Calculated properties

Q: What does r2SCAN+rVV10 on r2SCAN geometries give for the recoil ejection of HfBr2 from the surface of (001) face of monoclinic HfO2, reconstructed while bare and then modified by replacing O with 2 Br at 2.8 per nm² (kick along the outward normal to the entire HfBr2 group with the ligands it shares with neighbours, 3 Hf–O and 2 Br–Hf surface bonds, Hf 2.47 Å beneath the top atom, cell area 1.06 nm², 0 K) (remark: not checked against measurements)?
A: The frozen-fragment dissociation energy for loss of neutral HfBr2 is 15.40 eV.